Calculated properties

tetragonal PtNi2CuCo4 [P4mm, #99]; PBEsol; bulk modulus: 227 GPa
orthorhombic Hg4ZnSe4Te [Imm2, #44]; Stillinger-Weber (force field); bulk modulus: 53 GPa
monoclinic OsAlO4 [P2_1/c, #14]; MACE-MPA-0 (machine-learned potential); bulk modulus: 202 GPa
tetragonal Tm2PdPtBi2 [P-4m2, #115]; PET-OMat-S (machine-learned potential); bulk modulus: 85 GPa
tetragonal Ta5Nb4 [I4/mmm, #139]; PET-OMat-S (machine-learned potential); bulk modulus: 178 GPa
cubic Ta3Fe [Pm-3n, #223]; PBEsol; bulk modulus: 233 GPa
orthorhombic YInPb2O7 [Imma, #74]; PBEsol; bulk modulus: 149 GPa
cubic MoCr4Mg [F-43m, #216]; PBEsol; bulk modulus: 216 GPa
orthorhombic Hf2Zr2CrN5 [Immm, #71], spin-polarized, FM; PBEsol; bulk modulus: 263 GPa
hexagonal La3Ag3Si2Ge [P-62m, #189], in the Gd3Ag3Si2Ge lattice; PET-OMat-S (machine-learned potential); bulk modulus: 102 GPa
orthorhombic HfIrAu [Cmcm, #63]; r2SCAN; bulk modulus: 197 GPa
rhombohedral CsRbBr2F4 [R-3m, #166]; r2SCAN; bulk modulus: 21 GPa
cubic NbMn4Co [F-43m, #216]; PBEsol; bulk modulus: 261 GPa
orthorhombic Sc2Se2Te [Immm, #71]; LDA; bulk modulus: 49 GPa
cubic NbPt3 [Pm-3m, #221]; PBEsol; bulk modulus: 281 GPa
hexagonal W2GaC [P6_3/mmc, #194], in the Cr2GaC lattice; PBEsol; bulk modulus: 384 GPa
tetragonal TaIr3Al2 [P4/mmm, #123], at 5 gigapascals; r2SCAN; bulk modulus: 291 GPa
Au5Ag [P-62m]; PET-OMat-S (machine-learned potential); bulk modulus: 127 GPa
monoclinic Hg3Pb2S2Te3 [Cm, #8]; MACE-MPA-0 (machine-learned potential); bulk modulus: 17 GPa
rhombohedral YWN3 [R3c, #161]; PBEsol; bulk modulus: 200 GPa
cubic ScIn3N4 [P-43m, #215]; r2SCAN; bulk modulus: 142 GPa
trigonal Pb3Nb2TiO9 [P-3m1, #164], in the Ba3Nb2TiO9 lattice; PBEsol; bulk modulus: 163 GPa
cubic Cs2SiH6 [Fm-3m, #225]; PBEsol; bulk modulus: 20 GPa
Ce2FeGe4 [Amm2]; PET-OMat-S (machine-learned potential); bulk modulus: 77 GPa